We ran rev-vdW-DF2 on splitting of chemisorbed CH3C(CH3)CH3 into adsorbed CH3C(CH2)CH3 and a hydrogen adatom on Al-terminated NiAl(100) (remark: this method missed its lab check) and found that its activation barrier from the adsorbed reactant is 1.05 eV.
We ran DD-PBE0 on r²SCAN geometries on an extra Co atom in amorphous Y2Si2O7 (charge 0, mean over cells) (remark: not checked against measurements; a learned potential made the glass) and found that its barrier to migrate 10 Å from its lowest site is 1.53 eV.
When polar orthorhombic ZrO2 (space group 29) with cation-site Tb at 6.25% and compensating O vacancies on 1.56% of the O sublattice (stress-free, one quasi-random Zr30Tb2O63 cell, lowest unconstrained path found for polarization reversal in 32 formula units) is calculated with r²SCAN+rVV10 (remark: not checked against measurements), the switching barrier is 16.6 meV per formula unit.
When C on Al's site next to Ge on Al's site in alpha-Al2O3 (R-3c) (in its lowest form at each charge) is calculated with r2SCAN meta-GGA (remark: not checked against measurements), the transition level above valence band (+1/0) is 3.97 eV, the pressure coefficient of the transition level's height above the valence band (+1/0) is 6 meV/GPa and the pressure coefficient of the transition level's depth below the conduction band (+1/0) is 43 meV/GPa.